We ran DFT-r2SCAN on Sc3FeO6 (R-3) (remark: not the ground state) and found that its shear modulus (Hill average) is 82.39 GPa, its Young's modulus (Hill average) is 215.5 GPa, its elastic constant C11 is 313.2 GPa, its elastic constant C12 is 117.9 GPa, its elastic constant C13 is 140.7 GPa and its elastic constant C33 is 257.3 GPa. We ran AM05 on TaRh3Co3Al (Amm2) (+2.25% [001]/[010] shear strain) and found that its computed band gap is 0.00 eV. We ran DFT-PBEsol on Cd3Sn2Se3TeS (Cm) (at the lattice parameters of Cd3Zn2Se3TeS) and found that its hole mass (harmonic mean over directions) is 0.531 m_e. When W2Co2NiRh (C2) (ε_biax = +1.6% in the (001) plane, all other strains zero) is calculated with DFT-r2SCAN, the density of states within about 0.2 eV of the Fermi level is 0.979 states/eV per atom and the mean in-plane stress, positive in tension is 9.954 GPa. We ran DFT-r2SCAN on NbTaCo3Ir (R3m) (remark: doubtful) and found that its elastic constant C44 is 112.5 GPa, its Poisson's ratio (Hill average) is 0.304, its longitudinal speed of sound in a polycrystal is 5.330 km/s, its transverse speed of sound in a polycrystal is 2.830 km/s and its elastic Debye temperature is 393.3 K. We ran rev-vdW-DF2 on NaBaPbNbO6 (F-43m) (remark: doubtful) and found that its hole mass (harmonic mean over directions) is 1.502 m_e. When CaZnAsI (R-3m) is calculated with rev-vdW-DF2, the hole mass (harmonic mean over directions) is 0.279 m_e. We ran DFT (LDA) on MgTa2S4 (Imm2) (at 8 gigapascals) (remark: doubtful: the gap is so narrow that the bands may be crossed or inverted) and found that its computed smallest direct gap is 0.409 eV. When Ti6C5S (C2/m) (at 9 gigapascals) is calculated with DFT-HSE06, the computed band gap is 0.00 eV. When Sn2Se3Te (P-6m2) is calculated with DFT-HSE06, the computed band gap is 0.00 eV. Experiment gives HfCo2Sn (Fm-3m) a saturation moment per atom of 0.393 μB (Heusler). We ran WC on Heusler HfCo2Sn and found that its magnetic moment is 0.50 μB/atom. When BaFI (P4/nmm) (at the lattice parameters of BaFBr) is calculated with DFT (LDA), the computed band gap is 3.23 eV. When Ga4In3N7 (R3m) is calculated with DFT-PBEsol, the elastic Debye temperature is 470.5 K. We ran PBE0 on LaIn2BiSe4 (P2/m) and found that its computed band gap is 1.01 eV. We ran r²SCAN+D3(BJ) on BrF5 (Cmc21) (remark: doubtful: two programs disagree under rev-vdW-DF2) and found that its hole mass (harmonic mean over directions) is 1.862 m_e. We ran EAM (force field) on TiW5Al2 (P-4m2) and found that its volume is 17.0 Å³/atom. In experiments on unstrained YSi2 (phase not stated), the band gap is 0 eV (metallic, no gap). We ran TPSS on hexagonal yttrium disilicide (-2% [0001] uniaxial strain) and found that its computed band gap is 0.00 eV. We ran SCAN on Sc3CoPt2 (P4/mmm) (ε_biax = +1.5% in the (001) plane, all other strains zero) (remark: doubtful) and found that its spin polarisation near the Fermi level is 28.06 % and its largest spin moment on one atom is 1.450 μB. When Cd2Zn4S5Te (P3) (-4.5% isotropic strain within the (0001) plane) is calculated with evGW0@r²SCAN, the computed smallest direct gap is 2.817 eV. We ran DFT-PBEsol on Na2ZnSiSe4 (I-4) (at 2 gigapascals) and found that its electron effective mass is 0.20 m_e. Measurements on unstrained ZnSe (phase not stated) find a hole mass of 0.6 m_e (300 K, zincblende and wurtzite not distinguished). We ran DFT-r2SCAN on ZnSe (zinc selenide) (R3m) (+1% isotropic strain within the (0001) plane) and found that its hole mass (harmonic mean over directions) is 0.327 m_e, its energy relative to the unstrained cell is 1.750 meV/atom and its mean in-plane stress, positive in tension is 1.301 GPa. We ran DFT (LDA) on Cs3O4F (I4/mmm) (at 2 GPa) and found that its density of states within about 0.2 eV of the Fermi level is 1.359 states/eV per atom. When In4AsPSb2 (I-4) (+0.75% [001]/[110] shear strain) is calculated with DFT-HSE06, the mean distance to the nearest neighbour is 2.648 Å, the shortest distance from P to its first shell of neighbours is 2.578 Å and the longest distance from P to its first shell of neighbours is 2.585 Å. When Ti4CoPt (P4/mmm) is calculated with r²SCAN+SOC, the magnetic moment is 0.10 μB/atom. We ran DFT-r2SCAN on Ag2TiS3 (Cmc21) (at the lattice parameters of Ag2GeS3) and found that its computed smallest direct gap is 0.999 eV. When KNdSe2 (R-3m) is calculated with DFT-HSE06 (remark: not the ground state), the largest spin moment on one atom is 2.997 μB. We ran PBEsol+DMFT on CoMn2NbO6 (P1) and found that its computed band gap is 2.17 eV. We ran r²SCAN+rVV10 on Pb4Bi4Se5Te5 (Pm) and found that its computed smallest direct gap is 0.851 eV. We ran DFT (LDA) on Cd2SSe (P3m1) (+1.12% [11-20]/[1-100] shear strain) and found that its computed smallest direct gap is 0.527 eV. We ran DFT-r2SCAN on CdSnS (P3m1) (+2.4% isotropic strain within the (0001) plane) and found that its strain normal to the (0001) plane is -2.282 %. When CoRh3Cu4Al8 (Imm2) (+0.75% biaxial strain in the (001) plane) is calculated with DFT-HSE06, the computed band gap is 0.00 eV. When TaOsAgO6 (P312) (ε_biax = +2% in the (0001) plane, all other strains zero) is calculated with DFT (LDA), the magnetic moment is 0.07 μB/atom.